Relaxed structures from a DFT study of Au at the coincidence interface of Cu(111) with β-Si3N4(0001)

They can include metastable forms and reference structures, such as a clean host or a free molecule. Learned potentials proposed many of the starting structures, and made any amorphous part.

A slab (AuCu60N32Si24), relaxed in r2SCAN with the first 23 atoms held:
117
Lattice="7.5849 0 0 -3.7924 6.5687 0 0 0 37.65" pbc="T T F"
N 2.398 0.211 15.464
N 6.218 1.977 15.464
Si 0.215 2.674 15.516
N 0.006 4.386 15.549
N 2.779 4.402 15.464
Si -1.581 5.061 15.516
Si 1.384 5.423 15.516
Si 2.376 1.151 16.909
Si 5.415 1.488 16.909
N 1.024 2.183 16.947
N 3.798 2.197 16.91
Si 3.604 3.951 16.909
N -2.411 4.607 16.947
N 1.406 6.37 16.947
Cu 0.073 2.856 18.585
Cu -1.353 5.094 18.585
Cu 1.298 5.21 18.585
Cu 3.698 0.677 18.944
Cu 5.165 2.87 18.944
Cu 2.532 3.043 18.944
Cu 1.276 0.68 18.962
Cu 6.373 0.77 18.962
Cu 3.747 5.14 18.962
Au 0.276 3.401 5.447
N 0.131 5.394 6.154
N 2.855 4.728 6.735
N 1.764 0.481 6.765
N 6.262 1.015 6.818
Si 0.322 1.514 6.762
Si -1.383 5.511 6.848
Si 1.699 5.882 6.865
N 3.8 2.304 8.024
Si 3.64 4.067 8.018
N -2.204 4.6 8.079
Si 2.384 1.327 8.225
Si 5.311 1.484 8.235
N 0.925 2.221 8.258
N 1.106 6.406 8.421
N 2.361 0.271 9.637
N 2.868 4.475 9.602
Si -1.539 5.103 9.642
N 6.156 1.996 9.663
Si 0.145 2.691 9.681
N 0.013 4.388 9.733
Si 1.396 5.396 9.729
Si 2.386 1.184 11.112
Si 5.358 1.515 11.123
N 0.981 2.187 11.126
N 3.776 2.211 11.092
Si 3.612 3.938 11.069
N -2.391 4.637 11.092
N 1.42 6.364 11.172
N 2.383 0.23 12.563
N 6.194 1.985 12.574
Si 0.195 2.681 12.587
N 0.008 4.394 12.614
N 2.804 4.404 12.553
Si -1.576 5.075 12.569
Si 1.399 5.417 12.603
Si 2.404 1.17 14.016
Si 5.378 1.511 14.021
N 1.005 2.183 14.038
N 3.793 2.196 14.047
Si 3.605 3.915 14.008
N -2.403 4.622 14.031
N 1.416 6.361 14.051
Cu 0.006 4.386 20.654
Cu -1.214 2.214 20.939
Cu 1.267 2.209 20.926
Cu -2.511 4.383 20.927
Cu 2.495 4.415 20.939
Cu -1.266 6.527 20.939
Cu 1.259 6.566 20.928
Cu 0.005 0.008 20.982
Cu 3.798 2.197 20.958
Cu 0.003 1.476 23.006
Cu 2.523 1.459 22.987
Cu 5.068 1.47 22.989
Cu -1.25 3.668 22.959
Cu 1.246 3.668 22.956
Cu 3.784 3.668 22.988
Cu -2.526 5.842 23.007
Cu -0.001 5.83 22.959
Cu 2.521 5.849 23.005
Cu 3.793 0.735 25.037
Cu -0.001 2.935 25.049
Cu 2.518 2.929 25.035
Cu 5.055 2.936 25.036
Cu 1.255 5.119 25.049
Cu 1.256 0.74 25.061
Cu 6.321 0.736 25.062
Cu -1.264 5.115 25.051
Cu 3.792 5.124 25.061
Cu 2.521 0.01 27.102
Cu 5.049 0.009 27.11
Cu 7.577 0.012 27.141
Cu -1.27 2.204 27.1
Cu 1.255 2.204 27.111
Cu 3.784 2.201 27.096
Cu -2.533 4.393 27.112
Cu -0.008 4.39 27.124
Cu 2.519 4.392 27.1
Cu 2.499 1.463 29.137
Cu 5.062 1.464 29.137
Cu 3.779 3.683 29.137
Cu -0.014 1.51 29.185
Cu -1.261 3.672 29.185
Cu 1.237 3.674 29.188
Cu -2.509 5.837 29.184
Cu -0.013 5.834 29.186
Cu 2.485 5.832 29.187
Cu 1.25 0.743 31.134
Cu 6.31 0.74 31.135
Cu 3.782 0.785 31.123
Cu 2.556 2.91 31.123
Cu 5.007 2.91 31.122
Cu 3.784 5.125 31.135
